Calculated properties

Mo5Ge3 (space group P63/mcm) by vdW-DF-cx → m$_{spin}$(Mo) 0.00 μB
molybdenum sulfide (Mo$_{2}$S$_{3}$) (space group P2$_{1}$/m, monoclinic) by r2SCAN+D4 → m$_{spin}$(Mo) 0.10 μB
molybdenum fluoride (MoF$_{5}$) (space group C2/m, monoclinic) by OFR2 → m$_{spin}$(Mo) 0.44 μB
red bronze KMo3O9 (space group C2/m) by DFT-r2SCAN → m$_{spin}$(Mo) 0.00 μB